Simulation summary

When monoclinic RbKTeBr4I2 in #8 is calculated with PET-OMAD-S+D3(BJ) (machine-learned potential), the energy of mixing from K2TeBr4I2 and Rb2TeBr4I2 in the C2/m structure is 1.347 meV/atom.